Calculated properties

compound; space group; system; method; orientationally averaged effective hole mass (harmonic average) [m_0]; E(ε) − E(0) [meV per atom]; direction-averaged in-plane stress σip (positive for tension) [GPa]
Ti₃Si₄C₇; R3m, #160; ε_biax = +0.8% in the (0001) plane; GGA-PBEsol; 0.780; 1.892; 3.358